According to optB88-vdW, PbSiP2 [R3m] has a calculated band gap of 0.4 eV.
According to LAK, PbGeCl2I2 [R-3m] has a calculated band gap of 1.5 eV.
At the PBE0 level, SnSi4C5 [I-4m2] (-0.75% biaxial strain in the (001) plane) shows a calculated band gap of 2.6 eV.
At the GGA-PBEsol level, Cd2SSe [R3m] (R3m order with 12% unlike pairs) shows a calculated band gap of 0.4 eV.
At the GGA-PBE level, Cd2InO [Cmcm] shows a calculated band gap of 0.0 eV.
According to GGA-PBEsol, InB5As2Sb4 [P3m1] has a calculated band gap of 0.0 eV.
According to LAK, NaAgO [I4/mmm] (started as I4/mmm) has a calculated band gap of 1.7 eV.
At the HSE06@PBE level, Na2LiF3 [P-3m1] shows a calculated band gap of 8.8 eV.